Computed values

Task: estimate the r2SCAN result for hexagonal Pt2InPb2 (P63/mmc, #194).
Answer: heat of formation -0.35 eV per atom

Q: What does r2SCAN give for cubic V3Re4Si (Im-3m, #229)?
A: The heat of formation is -0.38 eV per atom.

Q: What does r2SCAN+U give for gamma-CoV2O6 (P-1, #2)?
A: The heat of formation is -2.12 eV per atom.

Task: estimate the r2SCAN+rVV10 result for KLi2BN2 (I4/mmm).
Answer: heat of formation -0.89 eV per atom

Task: estimate the PBE result for cubic Ir2CuSn (Fm-3m, #225).
Answer: heat of formation 0.01 eV per atom

Task: estimate the r2SCAN result for tetragonal KMnOF2 (I4/mcm, #140).
Answer: heat of formation -2.65 eV per atom

Task: estimate the r2SCAN result for NbMnB4 (Pbam).
Answer: heat of formation -0.45 eV per atom

Q: What does r2SCAN give for triclinic Na2Fe2F13 (P-1, #2)?
A: The heat of formation is -2.15 eV per atom.

Task: estimate the HSEsol result for triclinic Cu2PdCl4 (P-1, #2) (spin-restricted).
Answer: heat of formation -0.64 eV per atom

Q: What does r2SCANh give for scheelite-type PbWO4 (I41/a)?
A: The heat of formation is -2.05 eV per atom.
When it is measured, the formation enthalpy is -268.1 kcal/mol (stolzite).

Task: estimate the PBEsol result for monoclinic PdRhO4 (P2/m, #10).
Answer: heat of formation -0.66 eV per atom

Q: What does HSEsol give for TlAg3S2 (P-3m1)?
A: The heat of formation is -0.13 eV per atom.
As measured, TlAg3S2 (phase not stated) has a formation enthalpy of -118 kJ/mol (298 K, EMF).

Task: estimate the r2SCAN result for KAuO2 (P4/mbm).
Answer: heat of formation -0.87 eV per atom

Q: What does HSEsol give for B4 MgS?
A: The heat of formation is -1.58 eV per atom.
When MgS (Fm-3m) is measured, the formation enthalpy is -347 kJ/mol (298 K).

Q: What does PBE give for monoclinic Mg2MnH7 (C2/c, #15)?
A: The heat of formation is -0.19 eV per atom.

Q: What does r2SCAN give for orthorhombic LaAgO3 (Pbcm, #57)?
A: The heat of formation is -1.99 eV per atom.

Task: estimate the r2SCAN result for monoclinic SrBr2 (P21/c, #14).
Answer: heat of formation -2.42 eV per atom
Measurements on SrBr2 (P4/n) find a formation enthalpy of -717.6 kJ/mol (298 K).

Q: What does r2SCAN+rVV10 give for Ag2CdSnS4 (Pc)?
A: The heat of formation is -0.44 eV per atom.
Experiment gives Ag2CdSnS4 (phase not stated) a formation enthalpy of -383.3 kJ/mol (298 K).

Task: estimate the r2SCAN+rVV10 result for LiAlS2 (Pna21).
Answer: heat of formation -1.47 eV per atom

Q: What does r2SCAN+U give for tetragonal CrVWO6 (P42nm, #102)?
A: The heat of formation is -2.37 eV per atom.

Q: What does r2SCAN+U give for MoF4 (Fmmm)?
A: The heat of formation is -2.64 eV per atom.

Q: What does r2SCAN give for rhombohedral TcC4N3 (R-3c, #167)?
A: The heat of formation is 0.79 eV per atom.

Q: What does r2SCAN+rVV10 give for RbTi2OTe2 (P4/mmm)?
A: The heat of formation is -1.70 eV per atom.

Task: estimate the PBE result for monoclinic Li2MnSiO4 (Pc, #7).
Answer: heat of formation -2.25 eV per atom